{"compound": "YCuAl", "space_group": "P-62m", "system": "(0001) facet, top layer Y3Cu, then Cu2Al3", "method": "r²SCAN", "work function [eV]": 3.18}
{"compound": "Cr5B3", "space_group": "I4/mcm", "system": "(001) surface, ending in 2 Cr over CrB2", "lab value": "Cr5B3 (I4/mcm): work function = 2.74 eV (298 K)", "method": "r²SCAN", "work function [eV]": 4.29}
{"compound": "Ti6Sn2N", "space_group": "P-3m1", "system": "(10-10) facet, top layer TiSn, then 2 Ti", "method": "r²SCAN", "work function [eV]": 4.23}
{"compound": "Zr2PbC MAX phase", "system": "(0001) facet, top layer Pb, then Zr", "method": "r²SCAN", "work function [eV]": 4.87}
{"compound": "Sr2Ir5B4", "space_group": "Fmmm", "system": "(111) facet, top layer Sr, then B", "method": "r²SCAN", "work function [eV]": 2.74}
{"compound": "LaPtGe", "space_group": "I41md", "system": "(101) facet, top layer La, then Pt", "method": "r²SCAN", "work function [eV]": 2.77}
{"compound": "Ti2Pd2InBi", "space_group": "I-42d", "system": "(211) facet, top layer TiIn, then Pd and TiIn", "method": "r²SCAN", "work function [eV]": 4.04}
{"compound": "iron(II,III) oxide", "space_group": "Imma", "system": "(101) facet, top layer half a plane of Fe, then Fe and 4 O", "lab value": "Fe3O4 (magnetite, Fd-3m): work function = 5.2 eV (approximate value)", "method": "r²SCAN", "work function [eV]": 4.23}
{"compound": "Hf4FeCo", "space_group": "I422", "system": "(101) facet, top layer Hf, then Co", "method": "r²SCAN", "work function [eV]": 3.91}
{"compound": "Pd2Be", "space_group": "I4/mmm", "system": "(101) facet, top layer half a plane of Be, then Pd", "method": "r²SCAN", "work function [eV]": 4.55}
{"compound": "HfPdGa", "space_group": "P-62c", "system": "(10-10) facet, top layer 2 Ga, then 2 Pd", "method": "r²SCAN", "work function [eV]": 4.69}
{"compound": "LaNiSn2", "space_group": "Cmcm", "system": "(001) facet, top layer LaNiSn2, then LaNiSn2", "method": "r²SCAN", "work function [eV]": 3.99}
{"compound": "MgCu2-type SrAl2", "system": "(110) facet, top layer SrAl, then Al", "method": "r²SCAN", "work function [eV]": 2.83}
{"compound": "Co5PtS8", "space_group": "F-43m", "system": "(100) facet, top layer half a plane of Co, then 2 S", "method": "r²SCAN", "work function [eV]": 5.31}
{"compound": "SmPd2Ge2", "space_group": "I4/mmm", "system": "(101) facet, top layer Pd, then Ge", "method": "r²SCAN", "work function [eV]": 4.81}
{"compound": "La3Pd5Si", "space_group": "Imma", "system": "(011) facet, top layer 2 Pd, then LaPd2", "method": "r²SCAN", "work function [eV]": 3.90}